First-principles data

crystal & symmetry & case & measured & functional & remark & result \\
\hline
SnO₂ & #154 & - & SnO2 (cassiterite, P42/mnm): density 6.9 g/cm³ (specific gravity) & DFT (PBEsol) & - & density 5.071 g/cm³; mean nearest-neighbor separation 1.957 Å; lattice parameter along the a axis 5.228 Å; unit-cell edge length c 6.256 Å; smallest separation between any tin atom and another atom 1.957 Å \\
Co₃Ag & #47 & - & - & DFT (PBEsol) & - & E_form 0.28 eV/atom \\
Sn2ZrPbO6 & P4/mmm & - & - & SevenNet-l3i5 (machine-learned potential) & - & lowest zone-centre optic mode frequency (negative when imaginary) -223.2 1/cm \\
MoTa₂Si₆ & #21 & - & - & DFT (PBEsol) & - & V/N 14.0 Å³ per atom \\
In2Al2P3Sb & Pm & - & - & DFT (PBEsol) & - & lattice parameter along the a axis 7.130 Å; lattice constant b 4.115 Å; unit-cell edge length c 7.179 Å; density 4.161 g/cm³; mean nearest-neighbor separation 2.473 Å; lattice parameter β (conventional cell) 109.2 deg \\
Al₆TaTi & #65 & +1.5% biaxial strain in the (010) plane & - & r2SCAN meta-GGA & - & maximum distance from Ti to its first-shell neighbors 2.876 Å; out-of-plane strain ε⊥ for the (010) orientation -0.617 % \\
Cd₃Ta & #221 & +1% biaxial strain in the (001) plane, other dimensions held & - & DFT (PBEsol) & - & electronic density of states near the Fermi level (within about 0.2 eV) 0.362 states/eV per atom; Fermi velocity averaged over the Fermi surface 5.338 10⁵ m/s; E_strain 2.669 meV/atom; average in-plane normal stress (+ tensile, − compressive) 2.495 GPa \\
TaNb₂TiC₄ & #10 & +1.5% uniaxial strain along [100] & - & DFT (PBE) & - & electronic density of states near the Fermi level (within about 0.2 eV) 0.352 states/eV per atom; E_strain 3.472 meV/atom; uniaxial normal stress (compression negative) 6.834 GPa \\
Pt₃SSe₅ & #156 & -1% biaxial strain in the (0001) plane & - & rVV10 & - & electronic density of states near the Fermi level (within about 0.2 eV) 0.213 states/eV per atom \\
Ga₂Au₂SeTe₃ & #42 & - & - & DFT (PBE) & - & E_form -0.03 eV/atom \\
Ga₆Se₂Te₇ & #12 & - & - & rev-vdW-DF2 & - & electronic density of states near the Fermi level (within about 0.4 eV) 0.381 states/eV per atom \\
rock-salt AgCl & Fm-3m & +1% biaxial strain in the (001) plane & unstrained AgCl (Fm-3m): smallest direct gap 5.15 eV (single crystal, direct transition at zone centre) & GFN1-xTB (tight binding) & - & calculated Eg^dir 3.105 eV \\
HfSeTe & - & two-dimensional crystal & - & DFT (PBEsol) & - & lowest zone-centre optic mode frequency (negative when imaginary) 91.96 1/cm \\
GaInNAs & #160 & - & - & DFT (PBE) & - & electronic density of states near the Fermi level (within about 0.2 eV) 0.281 states/eV per atom \\
PbGeAs₂ & #160 & - & - & DFT-LDA & - & V/N 29.1 Å³ per atom \\
Cu3ZnSSe3 & Pm & - & - & PET-OMat-S (machine-learned potential) & - & V/N 20.5 Å³ per atom \\
TiSSe & - & two-dimensional crystal & - & optB88-vdW & doubtful & vacuum work function 5.65 eV \\
InTl₂SbS₄ & #112 & - & - & PW91 & - & hole effective mass mh* harmonically averaged over directions 0.643 mₑ \\
TaScSr₂O₆ & #12 & - & - & DFT (PBE) & - & E_form -3.22 eV/atom \\
CrLiNaO₄ & #63 & +4.5% shear strain between [001] and [100] & - & DFT (PBEsol) & - & calculated energy gap 2.60 eV \\
2H-WSe2 & P63/mmc & +1% biaxial strain in the (0001) plane & - & r2SCAN+rVV10 & - & E_strain 2.814 meV/atom; average in-plane normal stress (+ tensile, − compressive) 2.259 GPa \\
Zn₄TeSSe₂ & #156 & +1% biaxial strain in the (0001) plane & - & r2SCAN meta-GGA & - & calculated energy gap 0.90 eV \\
PbSiP₂ & #156 & at 4 GPa & - & optB88-vdW & - & V/N 24.3 Å³ per atom \\
Co₇Hf₄Ge₆ & #229 & - & - & DFT (PBE) & doubtful: the average over energy may be far from the value at the Fermi level itself, and can even change the other way & electronic density of states near the Fermi level (within about 0.4 eV) 0.438 states/eV per atom \\